Sr3InO in Pm-3m, neutral O vacancy, 40-atom cell by PBEsol -> density of states within about 0.4 eV of the Fermi energy 0.705 states/eV per atom
cubic V4AgTe8 in F-43m, No. 216, (001) surface plane, 5.4 Å film by PBEsol -> WF 4.8 eV
NbW2S4Te2 in Cm, sheet, 1 layer by rVV10 -> cleavage energy Ecl 0.5 J/m²
ilmenite-type zinc metasilicate, Co_Zn, 1 in 8 by DD-RSH-CAM -> calculated max. energy gap near EF 7.816 eV, calculated E_gap (HOMO-LUMO) 7.816 eV, total spin moment ms of the cell 3 Bohr magnetons, highest spin magnetic moment among all atomic sites 2.814 Bohr magnetons
orthorhombic RhCo5Ni2 in Pmmn, No. 59 by PBEsol -> density of states within about 0.4 eV of the Fermi energy 0.978 states/eV per atom, spin polarisation in the vicinity of the Fermi level -41.15 %, highest spin magnetic moment among all atomic sites 1.787 Bohr magnetons
trigonal Fe2Rh3Cu in P-3m1, No. 164, (10-10) surface plane, 7.2 Å film by PBEsol -> calculated VBM–CBM gap 0.0 eV
Zn5Se4Te in Imm2, neutral Zn interstitial, 30-atom cell, from the pure elements by r²SCAN -> E_f 2.8 eV
tetragonal V8Sn in I4/mmm, No. 139, (101) surface plane, 5.8 Å film by N12 (remark: doubtful: it includes the strain energy of another functional's geometry) -> surface energy 2.4 J/m²
magnesium metasilicate post-perovskite in Cmcm, No. 63, Ag_Si, 1 in 6 by PBEsol -> energy of substitution 9.6 eV
tetragonal VRh2Ga in I4/mmm, No. 139, (100) surface plane, 7.8 Å film by r²SCAN -> net magnetic moment μ 0.2 Bohr magnetons per atom
hexagonal BaCo2Ga9 in P6/mmm, No. 191, neutral V_Ga (2-fold site), 24-atom cell by vdW-DF-cx -> density of states within about 0.4 eV of the Fermi energy 0.425 states/eV per atom
tetragonal RbMgAgTe2 in I-4m2, No. 119 by PBEsol (remark: doubtful) -> hole eff. mass (directional harmonic avg.) 0.881 m0